* Pb₇S₃SeTe₃ (space group R3m): DFT-HSE06 theoretical bandgap 0.7 eV
* KAlSe₂ (space group I4/mcm): DFT-HSE06 theoretical bandgap 4.0 eV
* Zr₃S₂Se₂Te₂ (space group P3m1): HSE06+D3(BJ) theoretical bandgap 0.0 eV
* BaHgSi (space group P6₃/mmc): HSE12 theoretical bandgap 0.0 eV
* Be₂Zn₃SSe₄ (space group R3m): DFT-r2SCAN theoretical bandgap 2.6 eV
* C₂₈H₃₂HgO₉ (space group C2): GW (G₀W₀@r2SCAN) theoretical bandgap 4.5 eV
* TlAlPo₂ (space group I4/mcm), biaxially strained by +4.5% in the (001) plane, cell otherwise fixed: DFT-HSE06 theoretical bandgap 0.7 eV
* CrCo₃ (space group Pmmn), in the CrRu₃ lattice: DFT-r2SCAN (remark: doubtful) theoretical bandgap 0.0 eV